Calculated properties

- cubic ScCoIrIn (F-43m, no. 216): r2SCAN heat of formation -0.50 eV per atom
- monoclinic Ca2AgP (P21/m, no. 11): r2SCAN heat of formation -0.83 eV per atom
- La4BiSe2S (Imma): r2SCAN+rVV10 heat of formation -2.03 eV per atom
- tetragonal Mg4PdAg3 (P4/mmm, no. 123): r2SCAN heat of formation -0.34 eV per atom
- Cs2BaInBi2 (Pmc21): r2SCAN+rVV10 heat of formation -0.69 eV per atom
- orthorhombic TiTa2V2B6 (Cmmm, no. 65): r2SCAN heat of formation -0.93 eV per atom
- tetragonal Ti5VMn4 (P4/mmm, no. 123): r2SCAN heat of formation -0.08 eV per atom
- In2GaVO6 (R3): r2SCAN+U heat of formation -2.10 eV per atom
- tetragonal W4MoCr (P4/mmm, no. 123): r2SCAN heat of formation 0.08 eV per atom
- orthorhombic Ca3Ni2Sn7 (Cmmm, no. 65): r2SCAN heat of formation -0.44 eV per atom
- Rb3Pa2UN6 (C2/m): r2SCAN heat of formation -1.30 eV per atom
- Zr6PdN (P-1): r2SCAN heat of formation -0.61 eV per atom